La8LuSc7SbAsSe12S8Br2 (space group P1, no. 1), (100) facet; r²SCAN; surface energy 0.66 J/m2
CdBe3Se4 (space group P21, no. 4); HSEsol; volume 19.0 Å³/atom
Tl2Ti2O5 (space group C2/m); r2SCAN+U+rVV10; density 6.75 g/cm³; energy above competing phases 45 meV/atom
Sr2BiTaO6 (space group P21/c, no. 14); HSE; volume 14.6 Å³/atom